DFT results

Within r2SCAN meta-GGA, the V-Mn-Fe-Ga compound VMnFeGa (space group F4̄3m, #216) (uniaxial strain ∥ [111]: +2.4%) (remark: doubtful) is found to have a uniaxial normal stress (compression negative) of 5.194 GPa.

Within Stillinger-Weber (force field), zinc blende cadmium monosulfide (uniaxial strain ∥ [110]: +3%) is found to have a strain-induced change in total energy of 6.969 meV atom⁻¹ and a uniaxial normal stress (compression negative) of 2.964 GPa.

InK₄BrCl₄ (space group Cm, #8) (+1.2% equibiaxial strain in (001)) was studied in r2SCAN meta-GGA, where its volume equals 32.8 Å³ per atom.

Within GGA-PBEsol, Ti₄WNbSi₂C₈ (space group Pm, #6) is found to have a heat of formation of 0.00 eV atom⁻¹.